Simulation summary

At the r²SCAN+rVV10 level, tetragonal (P42/nmc) HfO2:In with In at a cation-site fraction of 6.25% and compensating V_O at an O-site fraction of 1.56% (in-plane cell vectors of the polar phase's (111) plane scaled by 0% biaxial strain, own orientation of lowest energy, one special quasi-random Hf30In2O63 cell) (remark: not checked against measurements; the tetragonal cell is distorted, and is tetragonal only on average) shows a shortest pseudocubic lattice parameter of 5.052 Å, a second-longest pseudocubic lattice parameter of 5.072 Å and a maximum pseudocubic lattice parameter of 5.184 Å.

According to r²SCAN-D4//ωB97X-D3(BJ), the gas-phase dissociation ZnMe(nPr) → ZnMe + nPr (remark: not checked against measurements) has a 0 K bond dissociation energy of 2.68 eV.

At the HSE06-D3//r²SCAN+rVV10 level, WOCl4 adsorbed on bare anatase TiO2(101) (coverage 0.86 per nm², reacted: split into WOCl3 (on O and Ti) and Cl (on Ti), 1 W-Cl bond opened) (remark: not checked against measurements; other products may be lower) shows a reactive adsorption energy from the gas (negative if exothermic) of -2.08 eV.

According to PBE0-D3(BJ)/SMD//B3LYP-D4, the oxidation of the SiGe model compound Si(GeH3)(SiH3)2–H at the Si–H bond with HO2⁻ in aqueous solution (3 more waters included explicitly, 1 mol dm⁻³ etchant, oxidation proceeds stepwise) (remark: this method missed its lab check; the change with temperature is unreliable) has a log10 of the reaction rate per bond in 1/s from the Eyring equation at 80 °C with 1 M etchant of -0.2.

According to transition-state theory on r²SCAN+rVV10, the reaction B-C + H2O → B-OH + H-C of one molecule with one B-C bond in SiBCN glass (H atomic fraction 8%, model stoichiometry Si28B24N54C8H10) (for cleavage of one typical B–C bond of length 1.6 Å, B center bound to 2 N and 1 C, departing C bound to 4 B, angles at C of 108°, 118° and 119° to the bond) (remark: not checked against measurements; the glass is a bond-switching model; this glass's gap and easiest reactions may be those of defects; may be several orders of magnitude too high; no tunnelling or back reaction) has a common logarithm of the rate constant in s⁻¹ at T = 25 °C, given a molecule neighboring the bond of -13.8 and a log10 of the reaction rate per bond in s⁻¹ at 25 °C, in equilibrium with the gas at 1 bar of -13.9.

At the PBE0-D3(BJ)/SMD//B3LYP-D4 level, aqueous-phase Ge–H bond breaking by the OH⁻ ion in GeH(GeH3)2-H (a molecular model of germanium) (6 additional explicit water molecules, 1 M etchant, direct pathway without an adduct, not the lowest path found) (remark: this method missed its lab check; ωB97M-V's barriers for Ge and SiGe are far above those from measured etch rates) shows a maximum Gibbs energy rise from the reactants or any minimum to a later transition state at 25 °C of 126.4 kJ mol⁻¹.

According to r²SCAN+rVV10, wurtzite-structure AlN with 8.33% of its cation sites occupied by Gd (ε = -2% (biaxial), (0001) film, Al44Gd4N48 SQS supercell, collective wurtzite-to-wurtzite inversion via the layered-hexagonal geometry) has a spontaneous polarisation along c, taken as half the switched charge of 137.3 μC/cm², a mean displacement of the anion sublattice relative to the cation sublattice of 1.249 Å and a Z* of an anion averaged over its travel of -2.92 e.

At the ωB97M-V//ωB97X-D3(BJ) level, the gas-phase dissociation GeCpMe3⁺ → GeMe3 + Cp⁺ (remark: not checked against measurements) shows a dissociation energy D_0 of 3.46 eV.

According to r²SCAN+rVV10, the band of the symmetric C-H stretch of CH3 bonded to N (mixed with the C-H stretch of CH3 bonded to N; 2 modes per cell) at the reacting site after the step N-H* + HfCp(NMe2)3 → N-Hf(C5H5)(NMe2)2* + HNMe2 on β-phase Si3N4 (0001) surface with areal densities of 6.0 NH2/nm² and 6.0 NH/nm² (cell area 1.5 nm²) (remark: the product may have lower forms) has a bond length averaged over the stretching bonds of 1.103 Å, a bond-parallel Cartesian force constant k_∥ between the two bonded atoms of 26.8 eV/Å² and a share of the assigned vibration in the band of 79 %.

At the PBE0-D3(BJ)//ωB97X-D3(BJ) level, gas-phase InOBr fragmenting into InBr and atomic oxygen (remark: not checked against measurements) shows a 0 K bond dissociation energy of 2.11 eV.

At the r²SCAN+rVV10 level, the reaction Hf* + 4 F* + 3 CH4(g) → Hf vacancy + HfF(CH3)3(g) + 3 HF(g) at a top Hf atom (originally bonded to 6 F) on amorphous HfF4 (1.39 nm² surface cell) (remark: this method missed its lab check on which materials etch; one site of one small amorphous model) shows an overall reaction energy per removed atom of 10.23 eV.

At the ωB97M-V/C-PCM//B3LYP-D4 level, the aqueous cleavage of the Si-O bond of SiF2-O in the ring SiF2O(SiH2O)2 (a cluster model of strained SiO2) by water (3 further explicit waters, in pure water, associative path) (remark: this method missed its lab check) shows a Gibbs free energy of association of the separated reactants into the reactant complex at 25 °C of 18.9 kJ mol⁻¹, an activation free energy from the separated reactants to the first transition state (Si–O bond formation) at 25 °C of 38.3 kJ mol⁻¹, a ΔG of the first intermediate (adduct) vs. separated reactants at 25 °C of 35.2 kJ mol⁻¹, a Gibbs free energy of the second transition state (H transfer) relative to the separated reactants at 25 °C of 43.5 kJ mol⁻¹, a Gibbs energy ΔG of the 2nd intermediate (addition complex) relative to the infinitely separated reactants at 25 °C of 44.2 kJ mol⁻¹ and a Gibbs free energy of TS3 (Si-O bond cleavage and H transfer) relative to the separated reactants at 25 °C of 45.5 kJ mol⁻¹.

According to DFT-HSE06, two H trapped at one O vacancy in amorphous Ga–Zn–O with an Ga:Zn cation ratio of 2:1 (3-site average, 3 Ga around the site) (remark: a learned potential made the glass; not checked against measurements) has a lowest single-jump barrier, M–H → M′–H, charge 0 of 1.09 eV and a min. single-hop barrier (2 metal-bound H → 1 metal-bound H + OH, charge 0) of 1.72 eV.

At the DD-r²SCAN level, W(i) in α-aluminum oxide (charge-state-specific ground-state geometry) (remark: the supercell may bias an open shell's anisotropy; not checked against measurements) shows a dE_f/dε_∥ ((001) biaxial strain, tension positive, charge state +2, E_F = E_VBM) of -335 meV/% and a dE_f/dε (uniaxial stress ∥ [100], tensile ε > 0, q = +2, E_F = E_VBM) of -118 meV/%.

At the HSE06 on r²SCAN geometries level, an O atom (bonded to 3 Ga; 2.83 Å from the defect) at an O vacancy holding one H (charge -1; as H on metal; the missing O was bonded to 1 In and 2 Ga; nearest metals Ga at 1.7 Å, In at 1.8 Å, Ga at 2.3 Å, Ga at 3.2 Å and Ga at 3.3 Å) in a-InGaZnO (In:Ga:Zn = 1:4:1) (remark: such values missed their lab check; a learned potential made the glass; metals trap two of the electrons, and in HSE06 such forms are almost never as stable as charge +1) shows a C_Q(¹⁷O) of 5.24 MHz.

According to harmonic transition-state theory on rev-vdW-DF2, the reaction CH3C(CH2)N* + O* → CH3C(CH)N* + OH* on the Mo(110) surface (remark: this method missed its lab check on barriers) has a base-10 logarithm of the per-site forward rate constant in s⁻¹ at 200 °C and unit coverages of 0.6, a base-10 logarithm of the per-site forward rate constant in s⁻¹ at 300 °C and unit coverages of 2.8, a base-10 logarithm of the per-site forward rate constant in s⁻¹ at 400 °C and unit coverages of 4.3 and a log10(k_rev/s⁻¹) at 300 °C, per site at unit coverages of 8.7.

According to ωB97M-V//r²SCAN+rVV10 with a CCSD(T) cluster correction, the etch step (*O)2(*SiCl)SiCl + HCl(g) → (*O)2SiCl2 + *SiHCl (HCl breaking the Si-Si dimer bond; O inserted in two of its back bonds) on Si(100)(2×1)-Cl, one Cl atop each dimer atom (1.18 nm² surface cell) (remark: r2SCAN+rVV10 missed its lab check on barriers) has an activation energy from the adsorbed state of 2.07 eV, a transition state energy with respect to the separated reactants of 1.94 eV, an activation energy of the reverse reaction of 2.80 eV and an E_a,overall (largest rise from any state to a later one) of 2.07 eV.

At the DFT-r2SCAN level, an O atom (bonded to 3 In; 3.63 Å from the defect) at an O vacancy (charge 0; the missing O was bonded to 3 In and 1 Zn; nearest metals In at 1.8 Å, Zn at 2.4 Å, In at 2.6 Å, In at 2.7 Å and In at 3.0 Å) in indium zinc oxide (amorphous, 5 In per 1 Zn) (remark: not checked against measurements; a learned potential made the glass; it may ionize in a larger cell; with the core hole its sign may differ) shows an initial-state oxygen 1s core-electron binding energy minus its mean value in the film without defects of -0.43 eV and an O 1s BE shift (initial state only, same atom, defective minus pristine) of 0.08 eV.

At the r²SCAN with semicore states level, an O atom (bonded to 1 In, 1 Ga and 1 Zn at 1.84 to 2.02 Å) in non-crystalline InGaZnO4 formed by cooling at 270 kelvin per picosecond (pristine structure from quench run 7) (remark: such values missed their lab check; a learned potential made the glass) shows a C_Q(¹⁷O) of 5.03 MHz.

According to ωB97X-D3(BJ), gaseous SiCl2(CH3)(CH2CH2CH3) has a total dipole moment of 2.40 D.

At the DFT-r2SCAN level, As(O) in α-quartz silica (in the q = +1 charge state) (remark: such values missed their lab check; the ground state's spin is unsure) shows an initial-state O 1s BE shift vs. pristine bulk (one atom, 2.6 Å from defect center) of 1.79 eV, an initial-state O 1s core-level binding-energy shift relative to the perfect crystal (single atom 2.9 Å from the defect center, lower value of the 2 inequivalent sites at that distance) of 0.98 eV, an initial-state chemical shift of the oxygen 1s binding energy, referenced to the perfect lattice, for the atom with the higher value of 2 distinct kinds lying 2.9 Å from the centre of the defect of 1.24 eV, an initial-state chemical shift of the oxygen 1s binding energy, referenced to the perfect host, for the atom with the 3rd highest value among 3 distinct kinds located 3.0 Å from the centre of the defect of 0.83 eV, an initial-state ΔE_B(O 1s) w.r.t. perfect crystal (one atom at r = 3.0 Å from defect center, 2nd highest value of 3 site types at this r) of 0.94 eV and an O 1s binding energy shift from the defect-free crystal in the initial-state approximation, for one atom 3.0 Å from the defect centre (highest value of 3 site types at this distance) of 1.08 eV.

According to r²SCAN+rVV10//PBE0-D3(BJ), the gas-phase reaction Al(N(CH3)2)2(CH3O) → AlH(N(CH3)2)(CH3O) + CH3NCH2 (remark: the same calculation in ωB97M-V missed its lab check on main-group barriers; the saddle lies below the separated products) has a ΔH‡(298 K), single step of 159.4 kJ mol⁻¹.

At the DFT-r2SCAN level, interstitial H in amorphous In-Ga-Zn oxide (In:Ga:Zn = 1:3:6) (Fermi level at the conduction band minimum, against ½H2) (remark: a learned potential made the glass; not checked against measurements) shows a std. dev. over samples of E_f at the most stable site, charge +1 of 0.12 eV and a standard deviation of the per-sample minimum formation energy over sites for q = -1 (non-hydride configurations excluded at q = -1) of 0.33 eV.

At the DFT-PBEsol level, the open step along [11-2] on the (111) surface of NiSi2 (fluorite structure, unreconstructed, terrace ending in a whole Si-Ni-Si layer, one layer high, from the vicinal (021) surface with terraces 3.8 Å wide, third lowest-energy edge termination in PBEsol at midway chemical potentials, whose least coordinated atom is Si with 4 neighbours, stoichiometric, for the Ni atom with 5 neighbours within 2.80 Å) shows a displacement u_⊥ from the bulk lattice site (normal to the vicinal plane, positive outwards) of -0.20 Å, an average change from bulk in the lengths of bonds to neighboring atoms of -3.2 % and an occupied d-band center relative to the Fermi level of -2.56 eV.

At the B2GP-PLYP-D3(BJ)//ωB97X-D3(BJ) level, the gas-phase dissociative ionization e⁻ + Si(nPr)(OMe) → Si(nPr)⁺ + OCH3 + 2 e⁻ (remark: not checked against measurements) shows a 0 K thermochemical limit for the reaction of 11.33 eV.

At the DFT-r2SCAN level, the V(O)–H(i) pair in cubic indium(III) oxide (total magnetization (μB): 1 for q = +2, 0 for q = +1, metastable minimum for q = +2) (remark: one charge is never the lowest (negative U); the pair isn't bound at some charges; from an extrapolated curve; such values missed their lab check) shows a Franck–Condon shift d_FC in charge state +2, from the geometry of charge state +1 of 2.58 eV and a Franck–Condon shift d_FC in charge state +1, from the geometry of charge state +2 of 1.36 eV.

According to binary-encounter-Bethe (BEB) theory on Hartree-Fock orbitals with an ωB97M-V threshold, gaseous ZrMe (name: methylzirconium) (remark: not checked against measurements; Hartree-Fock's electronic state may differ from DFT's; a ground state's spin is unsure) has a total electron ionization (EI) cross-section maximum of 9.66 Å² and an electron energy at which the ionization cross section peaks of 54 eV.

At the RPBE on r²SCAN geometries level, vacancy-assisted titanium migration in rhodium metal (Rh) (space group #225) (on the Rh sublattice, in a pair with one Rh vacancy) (remark: the same calculation in r2SCAN missed its lab check on differences between solutes) shows an intrinsic diffusion activation energy (equilibrium vacancies) of 3.46 eV and a Q at fixed vacancy concentration of 1.70 eV.

At the HSE06 on r²SCAN+rVV10 geometries level, polar orthorhombic (Pca21) Hf0.5Zr0.5O2 with La on 6.25% of the cation sites and compensating vacancies on 1.56% of the O sites (clamped to the polar phase's (111) plane at -1% biaxial strain, in its own lowest orientation, one quasi-random Hf15Zr15La2O63 cell) (remark: not checked against measurements) shows a film energy relative to the polar orthorhombic phase (Pca2_1) film of -0.2 meV per formula unit.

According to r²SCAN on r²SCAN+rVV10 geometries, an Al atom (in C4H10Al; bonded to 2 C, and to 2 O of the surface) of the adsorbed product of the step O-H* + AlEt3 → O-AlEt2* + C2H6 on (-111)-oriented monoclinic HfO2 after surface hydroxylation (2.3 × 10¹⁴ terminal and 2.3 × 10¹⁴ bridging OH groups/cm²) (surface concentration Γ = 0.76 nm⁻²) (remark: the product may have lower forms) has a net Bader charge of the aluminum atom in the ground state of 2.36 e, a final-state partial charge on Al from Bader analysis, including the charge of the core hole of 2.56 e and an adsorbate Bader electron gain in the core-hole state (overstates charge transfer) of 0.26.

According to r²SCAN + harmonic transition-state theory, defect-free O site near the all-amorphous interface of HfO2 on In2O3 (3.0 Å into the amorphous HfO2 from interface 2, total charge +1, reaction: O-H → H on another O, sought towards the channel's middle) (remark: one path at one site in one model; only H's modes are counted; no tunnelling; not checked against measurements) has a deuterium kinetic isotope effect (k_H/k_D) on the forward rate constant at 125 °C of 3.9, a deuterium kinetic isotope effect (k_H/k_D) on the forward rate constant at 400 °C of 2.4, a H/D KIE for the reverse step at 125 °C of 3.7 and a H/D KIE for the reverse step at 400 °C of 2.4.

According to r²SCAN on r²SCAN+rVV10 geometries, a surface Ru atom (bonded to H and 9 Ru, and to Ge of the adsorbate; 0.1 Å above the adsorbate-free surface's top heavy atom; one of 3 alike) beside reacted GeH4 (split into GeH (on Ru) and 3 × H (on Ru)) on bare Ru(0001) slab (surface concentration Γ = 0.99 nm⁻²) (remark: other products may be lower) has a net Bader charge of the ruthenium atom in the ground state of -0.06 e and a final-state partial charge on Ru from Bader analysis, including the charge of the core hole of -0.35 e.